Simulation summary

v2-sregTM run on Mn₃Co₄Ga (#123) finished: net spin moment = 1.5 μ_B/atom
r2SCAN run on Fe4Ga (I4/m) finished: net spin moment = 2.0 μ_B/atom
PBEsol run on MnFePt₂Ni₄ (#25), +1.6% (001) biaxial strain, out-of-plane dimension fixed finished: net spin moment = 1.2 μ_B/atom
r2SCAN run on IrNi₃Cu₄ (#139), pressure: 15 GPa finished: net spin moment = 0.2 μ_B/atom
PBEsol run on HfVO₄ (#113) finished: net spin moment = 0.2 μ_B/atom
LDA run on Zr₂FeIn₃ (#194), constrained to the Zr₂FeAl₃ lattice finished: net spin moment = 0.0 μ_B/atom
HSE06 run on CrOCl (chromium(III) oxide chloride), sheet, uniaxial ΔL/L_0 = +1% along the in-plane direction orthogonal to a shortest lattice vector finished: net spin moment = 1.0 μ_B/atom
SOGGA run on HfReIr2Co2Al2 (P-4m2) finished: net spin moment = 0.1 μ_B/atom